Calculations on the reaction MoO2(acac)2(g) + Al(CH3)3(g) → Mo(s) + Al(acac)(CH3)2(g) + 1/2 CH3C(O)CHCCH2(g) + 7/2 HCHO(g) (acac: acetylacetonate) with ωB97M(2) with measured sublimation enthalpies (remark: the same calculation in ωB97M-V missed its lab check) yield a reaction enthalpy at 298 K of 3.31 eV.
With DD-PBE0 on HSE06 geometries, we obtain for N on O's site next to S on O's site in beta-Ga2O3 [C2/m] (charge 0, spin 1/2, on the O site with 3 Ga at a mean 1.91 Å and the O site with 3 Ga at a mean 1.87 Å, about C1 symmetry, nucleus: Ga with 3 O at 1.84 to 1.87 Å and 1 N at 1.89 Å, 1.89 Å from the atom with the most spin) (remark: this charge is never the stable one) a ⁶⁹Ga quadrupolar coupling constant C_Q of 15.3 MHz and a ∫(ρ↑ − ρ↓) dV over the atom's Voronoi cell of -0.001 electrons.
Calculations on the complex formed by Ga incorporated on the Al sublattice and Ge incorporated on the Al sublattice (Ga(Al)–Ge(Al)) in aluminum nitride (AlN) (charge 0, spin 1/2, about Cs symmetry, nucleus: Al with 4 N at 1.89 to 1.91 Å, 2.93 Å from the atom with the most spin, mean of 2 alike) with r2SCAN on HSE06 geometries (remark: this charge is never the stable one) yield an e²qQ/h of ²⁷Al of -1.71 MHz and a ∫(ρ↑ − ρ↓) dV over the atom's Voronoi cell of 0.026 electrons.
With r2SCAN ΔSCF on r2SCAN+rVV10 geometries, we obtain for a surface Al atom (bonded to 9 Al, and to W of the adsorbate; level with the adsorbate-free surface's top heavy atom; one of 2 alike) beside the adsorbed product of the step WCl5 → WCl4* + Cl* on adsorbate-free Al(111) (surface coverage 0.91 nm⁻²) (remark: its lab check passed, but had no case like this; the product may have lower forms) an Al 2p3/2 core-level binding energy relative to E_F (calibrated against one experimental peak) of 72.46 eV, an aluminum 2p3/2 core-electron binding energy shift (ΔCEBE) from the same level in the substrate of -0.19 eV, an initial-state contribution to the Al 2p3/2 core-level shift relative to the substrate peak of -0.26 eV and a final-state (screening) contribution to the Al 2p3/2 binding energy shift from the substrate line of 0.07 eV.
Calculations on the complex formed by substitutional Au and a Fe interstitial defect (Au(Si)–Feᵢ) in silicon (Si) (charge 0, spin 3/2, about Cs symmetry, nucleus: Si with 4 Si at 2.34 to 2.35 Å, 4.74 Å from the atom with the most spin, mean of 2 alike) with r2SCAN on HSE06 geometries (remark: the isotropic part lacks core polarization) yield an A_iso(²⁹Si) of -7.60 MHz and a ²⁹Si anisotropic hyperfine parameter b (with A∥ = a + 2b) of -1.34 MHz.
With harmonic transition-state theory on r2SCAN+rVV10//rev-vdW-DF2, we obtain for the reaction Co(iPr-dad)2* → Co(iPr-dad)* + iPr-dad* on Si-terminated CoSi2(111) precovered with 6.1 H per nm² (1.49 nm² cell, iPr-dad: 1,4-diisopropyl-1,4-diazabutadiene) (remark: the same calculation in rev-vdW-DF2 missed its lab check on clean surfaces' barriers; a structure isn't fully relaxed; any barrier to entering the layer is left out; may be too fast, as any rise to the separated fragments isn't counted) a log₁₀ of the reaction probability per gas-surface collision at 300 °C, without blocking by the layer of -7.1.
With B2GP-PLYP-D3(BJ)//ωB97X-D3(BJ), we obtain for the gas-phase dissociative electron attachment e⁻ + Co(CO)(NO)(py) → Co(NO)(py)⁻ (rearranged) + CO (py: pyridine) (remark: not checked against measurements) a thermochemical onset at 0 K of 0.15 eV.
Calculations on a normal Si–O bond near the interface of SiO₂ on Si₀.₇₅Ge₀.₂₅(001) with its lattice strained to that of Si (0.8 Å into the amorphous SiO2 from interface 1, total charge 0, reaction: among the atoms of Si-O + HCl, a step that breaks Cl-H and forms Si-Cl and O-H) with HISS (remark: one path at one site in one model; not checked against measurements) yield an E_IS relative to neutral site + HCl(g) of 0.74 eV and a ΔE_FS vs. neutral site + HCl(g) of 2.04 eV.
With PBEsol, we obtain for Pt on Ta's site next to a vacancy of Ta in theta-TaN [P-6m2] (in the lowest form on its migration path) (remark: not checked against measurements) a lowest eigenvalue of the elastic dipole tensor (positive for lattice expansion) of -12.4 eV, an intermediate eigenvalue of the elastic dipole tensor (positive for lattice expansion) of 1.3 eV and a largest eigenvalue of the defect force-dipole tensor (positive when the defect expands the lattice) of 1.3 eV.
With r²SCAN, we obtain for an O atom (bonded to 3 Zn; to 1 In and 3 Zn without the defect; 1.49 Å from the defect) at interstitial H (charge +1; as a hydroxyl; nearest metals In at 2.4 Å, Zn at 2.4 Å, Zn at 2.5 Å, Zn at 2.6 Å and Zn at 2.7 Å) in amorphous In-Ga-Zn-O (In:Ga:Zn = 2:1:3) (remark: such values missed their lab check; a learned potential made the glass) a ¹⁷O quadrupolar coupling constant C_Q of -3.14 MHz and an EFG asymmetry parameter η of 0.81.
With r²SCAN, we obtain for an O atom (bonded to 3 Ga and 1 Zn; 2.80 Å from the defect) at an O vacancy holding one H (charge +1; as H on metal; the missing O was bonded to 2 Ga and 1 Zn; nearest metals Ga at 1.9 Å, Ga at 1.9 Å, Zn at 2.3 Å, Zn at 3.6 Å and Zn at 3.7 Å) in amorphous In-Ga-Zn-O (In:Ga:Zn = 1:4:1) (remark: such values missed their lab check; a learned potential made the glass) a ¹⁷O quadrupolar coupling constant C_Q of -2.96 MHz and an EFG asymmetry parameter η of 0.49.
Calculations on the band of the symmetric Mo-O stretch of O bonded to In and Mo (one mode per cell) at the reacting site after the step O-H* + MoO2Cl2 → O-MoO2Cl* + HCl on hydroxylated bixbyite In2O3(111), with 3.4 bridging OH per nm² (1.8 nm² cell) with r2SCAN+rVV10 (remark: the product may have lower forms) yield a ⟨d⟩ of the stretching bonds of 1.728 Å and a longitudinal interatomic force constant (Cartesian IFC) of the bond of 40.7 eV/Å².